Calculated properties

Calculations on TiCu2Al3 [P4/mmm] with GGA-PBEsol yield a cell volume per atom of 13.8 Å³/atom.